Q: What does r²SCAN+D3(BJ) give for the Al$_{\mathrm{Zn}}$ defect (site 2 of 4) in Zn$_4$BeSe$_3$Te$_2$ [Imm2] (1 out of 12)?
A: The ΔE$_{sub}$ is 1.56 eV.

Q: What does BEEF-vdW give for AuCuIr$_6$Y$_8$ [I4/mmm]?
A: The V/N is 21.0 Å3/atom.

Task: estimate the r²SCAN+rVV10 result for the (100) surface of Zr2N2O [I4/mmm] (6.0 Å film).
Answer: γ$_{surf}$ 1.28 J/m²

Task: estimate the DFT-r2SCAN result for the Va$_{\mathrm{Si}}^{0}$ defect (site 1 of 5) in MoSi$_5$C$_6$ [P3m1] (48-atom host supercell).
Answer: average nearest-neighbor outward relaxation at the defect site 0.293 Å and maximum displacement of a host atom from its unrelaxed position 0.362 Å

Task: estimate the MS-B86bl result for Ti$_2$Te$_3$ [C2/m].
Answer: density of states N(E) averaged over approximately E$_F$ ± 0.2 eV 0.701 states/eV per atom

Task: estimate the DFT-r2SCAN result for PtZr$_2$Ge [P2$_1$/m].
Answer: V/N 19.4 Å3/atom

Q: What does DFT-r2SCAN give for the In$_{\mathrm{Al}}$ defect in AlTi$_3$C [R$\bar{3}$m] (1 out of 7)?
A: The lattice parameter a is 5.906 Å, the c is 7.231 Å, the average distance from the impurity site to the 12 nearest atoms is 3.002 Å and the per-atom volume change ΔV/V$_0$ is 0.627 %.

Task: estimate the r²SCAN-L result for the Zn$_{\mathrm{Al}}$ defect (next to 5 Al, 8 Cu and 1 Zr) in Al$_5$Cu$_7$Zr [Cm] (1 out of 10).
Answer: density of states N(E) averaged over approximately E$_F$ ± 0.4 eV 0.310 states/eV per atom

Q: What does HSEsol give for a substitutional vanadium impurity at the Zr site in Zn$_3$Zr$_3$N [Fd$\bar{3}$m] (1 out of 12)?
A: The density of states N(E) averaged over approximately E$_F$ ± 0.4 eV is 0.469 states/eV per atom.

Q: What does DFT-r2SCAN give for the (100) surface of NbIr [Pmma] (6.8 Å film)?
A: The vacuum work function is 4.58 eV.

Task: estimate the DFT-r2SCAN result for a (001) slab of MgSrGe$_3$ [Cmcm] (film thickness 6.1 Å) (remark: doubtful: it includes the strain energy of another functional's geometry).
Answer: γ$_{surf}$ 0.70 J/m²

Task: estimate the r²SCAN+rVV10 result for a (100) slab of NiK$_3$O$_2$ [P4$_2$/mnm] (film thickness 12.0 Å).
Answer: density of states N(E) averaged over approximately E$_F$ ± 0.2 eV 0.358 states/eV per atom, DOS spin polarization near E$_F$ -98.48 % and maximum local spin moment 0.904 μB